First-principles data

| crystal | system | functional | remark | defect level (+1/-1) above EV of a-InGaZnO₄ [eV] |
|---|---|---|---|---|
| a Si vacancy with added H near the interface of amorphous SiO2 on amorphous InGaZnO4 | 1.8 Å into the amorphous SiO2 from interface 1 | HSE06 | one site in one model; includes a wider rearrangement of the stack; this method missed its lab check | 2.12 |